First-principles data

| Compound | Symmetry | Theory | Remark | Energy of mixing from In3Al2Sb5 and Ga3Al2Sb5 in the Imm2 structure [meV/atom] |
|---|---|---|---|---|
| InGa$_{2}$Al$_{2}$Sb$_{5}$ | #8 | r²SCAN | doubtful: it includes the strain energy of another functional's geometry | 4.964 |